Computed values

P63/mmc MoTe2(0001) on Pna21 ZnCl2(010)
functional: r2SCAN+rVV10
work of separation (WoS): 0.191 J m-2
shortest interfacial contact distance: 3.64 Å
interface dipole (ID): -0.140 eV

film of hexagonal rhenium (0001) on cubic VFeSb (110)
functional: r2SCAN+rVV10 with HSE06 band edges
remark: this method failed a lab check: a barrier's change between two metals on one substrate
n-type Schottky barrier: 0.536 eV
p-type Schottky barrier: 0.909 eV

cubic spinel zinc thioaluminate (110) on a cubic barium stannate (110) substrate
functional: r2SCAN+rVV10
work of separation (WoS): 1.24 J m-2
shortest interfacial contact distance: 1.72 Å
interface dipole (ID): 0.899 eV

1L-MoS$_{2}$ on a titanium nitride (100) electrode
functional: r2SCAN+rVV10 with HSE06 band edges
remark: this method failed a lab check: a barrier's change between two contacts, against spectra
n-type Schottky barrier: 0.134 eV
p-type Schottky barrier: 1.94 eV

body-centered cubic tungsten (110) on a cubic thorium dioxide (111) substrate, lattice match 2
functional: r2SCAN+rVV10
remark: this method failed a lab check: work of separation
work of separation (WoS): 1.48 J m-2

tetragonal tin (101) on a tetragonal tantalum arsenide (101) substrate
functional: r2SCAN+rVV10
work of separation (WoS): 1.87 J m-2
shortest interfacial contact distance: 2.69 Å
contact potential: -0.509 eV

SnS2 on BiOI
functional: r2SCAN+rVV10 with HSE06 band edges
conduction band offset E$_{c}$(SnS$_{2}$) − E$_{c}$(BiOI): -0.137 eV

1L-GaSe on a palladium (111) electrode
functional: r2SCAN+rVV10 with HSE06 band edges
remark: this method failed a lab check: a barrier's change between two contacts, against spectra
n-type Schottky barrier: 1.22 eV
p-type Schottky barrier: 1.77 eV

film of body-centered cubic niobium (111) on orthorhombic lead bromide (001)
functional: r2SCAN+rVV10 with HSE06 band edges
remark: this method failed a lab check: a barrier's change between two metals on one substrate
n-type Schottky barrier: 0.475 eV
p-type Schottky barrier: 3.04 eV

high-temperature barium germanate (001)/tetragonal Ba$_{2}$ZrO$_{4}$ (110) stack, lattice match 2
functional: r2SCAN+rVV10 with HSE06 band edges
valence band offset E$_{v}$(BaGeO$_{3}$) − E$_{v}$(Ba$_{2}$ZrO$_{4}$): -1.69 eV
conduction band offset E$_{c}$(BaGeO$_{3}$) − E$_{c}$(Ba$_{2}$ZrO$_{4}$): -0.796 eV

orthorhombic Pd$_{2}$B (101) on a L12-ordered CuAu$_{3}$ (111) substrate
functional: r2SCAN+rVV10
work of separation (WoS): 2.62 J m-2
shortest interfacial contact distance: 2.21 Å
contact potential: 0.0261 eV

cubic rubidium manganese fluoride (100)/cubic silicon (100) stack
functional: r2SCAN+rVV10 with HSE06 band edges
valence band offset E$_{v}$(RbMnF$_{3}$) − E$_{v}$(Si): -2.82 eV
conduction band offset E$_{c}$(RbMnF$_{3}$) − E$_{c}$(Si): 1.55 eV

tantalum (110)/titanium dioxide (001) (brookite type) stack
functional: r2SCAN+rVV10
remark: this method failed a lab check: a work of adhesion's change between two substrates
interfacial cleavage energy: 2.59 J m-2
work of adhesion (limited to the metal's work of cohesion): 2.59 J m-2
equilibrium contact angle: 95.4 degrees

hexagonal niobium nitride (10$\bar{1}$1) on a cubic Ca$_{3}$BiN (110) substrate
functional: r2SCAN+rVV10
remark: this method failed a lab check: work of separation
work of separation (WoS): 1.93 J m-2

tetragonal manganese dioxide (100)/cubic germanium (100) stack
functional: r2SCAN+rVV10 with HSE06 band edges
valence band offset E$_{v}$(MnO$_{2}$) − E$_{v}$(Ge): -1.79 eV
conduction band offset E$_{c}$(MnO$_{2}$) − E$_{c}$(Ge): -0.691 eV

Zr$_{0.6}$Si$_{0.4}$O$_{2}$ gate dielectric on gallium nitride
functional: r2SCAN with hybrid band edges
remark: a learned potential made the glass; this method failed a lab check: barrier for electrons
ΔE$_{c}$ (Zr$_{0.6}$Si$_{0.4}$O$_{2}$ relative to GaN): 2.08 eV

orthorhombic nickel monosilicide (011) on a tetragonal germanium dioxide (101) substrate, lattice match 2
functional: r2SCAN+rVV10
shortest interfacial contact distance: 1.62 Å
interface dipole (ID): -0.470 eV

film of zirconium on germanium (110)
functional: r²SCAN
specific interfacial energy: -1.68 J m-2

film of tetragonal dinickel boride (110) on monoclinic lutetium niobate (010)
functional: r2SCAN+rVV10 with HSE06 band edges
remark: this method failed a lab check: a barrier's change between two metals on one substrate
n-type Schottky barrier: 0.790 eV
p-type Schottky barrier: 4.41 eV

cubic beryllium sulfide (110)/tetragonal tin dioxide (101) stack, lattice match 3
functional: r2SCAN+rVV10 with HSE06 band edges
valence band offset E$_{v}$(BeS) − E$_{v}$(SnO$_{2}$): 1.46 eV
conduction band offset E$_{c}$(BeS) − E$_{c}$(SnO$_{2}$): 2.69 eV

Cu(001) on Y2SiO5(001) (X2 oxyorthosilicate structure)
functional: r2SCAN+rVV10
interface spacing: 2.14 Å

tetragonal silver gallium sulfide (101)/cubic barium stannate (100) stack
functional: r2SCAN+rVV10 with HSE06 band edges
valence band offset E$_{v}$(AgGaS$_{2}$) − E$_{v}$(BaSnO$_{3}$): 1.61 eV
conduction band offset E$_{c}$(AgGaS$_{2}$) − E$_{c}$(BaSnO$_{3}$): 1.30 eV

Hf$_{3}$SnO$_{8}$ [P1], (11$\bar{1}$)-oriented surface
functional: r²SCAN
surface energy: 1.38 J m-2

copper (111)/rock salt-type potassium chloride (110) stack
functional: r2SCAN+rVV10
remark: this method failed a lab check: a work of adhesion's change between two substrates
interfacial cleavage energy: 0.460 J m-2
work of adhesion (limited to the metal's work of cohesion): 0.458 J m-2
equilibrium contact angle: 139 degrees

β-Al$_{1.25}$In$_{0.25}$Ga$_{0.5}$O$_{3}$/β-AlIn$_{0.5}$Ga$_{0.5}$O$_{3}$ heterojunction, pseudomorphic on β-Al$_{1.25}$In$_{0.25}$Ga$_{0.5}$O$_{3}$(001)
functional: a dielectric-dependent hybrid + SOC
conduction band offset E$_{c}$(β-AlIn$_{0.5}$Ga$_{0.5}$O$_{3}$) − E$_{c}$(β-Al$_{1.25}$In$_{0.25}$Ga$_{0.5}$O$_{3}$): -0.514 eV
calculated band gap E$_{g}$ of β-Al$_{1.25}$In$_{0.25}$Ga$_{0.5}$O$_{3}$: 6.00 eV
calculated band gap E$_{g}$ of β-AlIn$_{0.5}$Ga$_{0.5}$O$_{3}$: 5.14 eV

F-43m GaAs(110) on R-3c InF3(01-12)
functional: r2SCAN+rVV10 with HSE06 band edges
valence band offset E$_{v}$(GaAs) − E$_{v}$(InF$_{3}$): 5.22 eV
conduction band offset E$_{c}$(GaAs) − E$_{c}$(InF$_{3}$): 0.0878 eV

TbCr$_{2}$Si$_{2}$C [P4/mmm], (113)-oriented surface
functional: r²SCAN
surface energy: 1.75 J m-2

vertical WTeSe/WSTe heterostructure of monolayers
functional: r2SCAN+rVV10 with HSE06 band edges
conduction band offset E$_{c}$(WTeSe) − E$_{c}$(WSTe): -0.879 eV

hexagonal neodymium (0001) on a trigonal titanium ditelluride (0001) substrate, lattice match 2
functional: r2SCAN+rVV10
work of separation (WoS): 2.03 J m-2
shortest interfacial contact distance: 3.13 Å
contact potential: -1.71 eV

cubic YMg (100) on a cubic calcium oxide (100) substrate
functional: r2SCAN+rVV10
remark: this method failed a lab check: work of separation
work of separation (WoS): 0.756 J m-2

cubic Laves phase YRh$_{2}$ (100) on a B1 terbium monotelluride (100) substrate
functional: r2SCAN+rVV10
work of separation (WoS): 2.12 J m-2
shortest interfacial contact distance: 2.58 Å
contact potential: 0.984 eV

body-centered cubic molybdenum (110) on a body-centered cubic tungsten (110) substrate
functional: r2SCAN+rVV10
work of separation (WoS): 7.22 J m-2
shortest interfacial contact distance: 2.72 Å
contact potential: -0.316 eV